DFT results

We ran r2SCAN on r2SCAN+rVV10 geometries on a surface Zn atom (bonded to 4 O; 1.3 Å below the adsorbate-free surface's top heavy atom; one of 2 alike) beside the adsorbed product of the step O-ZnMe* + H2O → O-Zn(OH)* + CH4 (earlier: ZnMe2 binds at O-H and loses Me as CH4) on hydroxylated (0001) surface of wurtzite ZnO with 5.6 bridging OH groups per nm² (coverage 0.92 per nm²) (remark: the slab has an unscreened polarization field; the product may have lower forms) and found that its Bader charge of Zn (ground state) is 1.25 e, its Bader charge of Zn (with the core hole, counting its charge) is 1.81 e and its range of the initial-state Zn 2p3/2 shifts over the like atoms (highest less lowest) is 0.08 eV.
When an excess Zn atom in non-crystalline Zn2SiO4 (charge +2, mean over cells' lowest sites) is calculated with r2SCAN meta-GGA (remark: a learned potential made the glass), the Bader charge of Zn is 1.39 e and the net spin moment is 0.0 μB.
When substitutional zinc on the boron site in hexagonal TiB$_{2}$ (P6/mmm, hexagonal) is calculated with r2SCAN meta-GGA, the Bader charge of Zn is -0.60 e, the magnetic moment of Zn is 0 μB, the relaxation volume is 10.3 Å³, the shortest Zn-B distance is 1.92 Å and the shortest Zn-Ti distance is 2.45 Å.
We ran r2SCAN meta-GGA on a vacancy–lithium defect pair (v_Se–Li_Zn) in cubic zinc selenide (charge -1) (remark: the vacancy's electrons may be shared out unevenly) and found that its Bader charge of Zn (mean over 3 atoms 2.6 Å from the defect's centre) is 0.53 e, its Bader charge of Se (mean over 3 atoms 3.1 Å from the defect's centre) is -0.92 e, its Bader charge of Se (mean over 6 atoms 4.0 Å from the defect's centre) is -0.81 e, its Bader charge of Zn (mean over 5 atoms 4.2 Å from the defect's centre) is 0.79 e and its Bader charge of Se (mean over 3 atoms 5.0 Å from the defect's centre) is -0.80 e.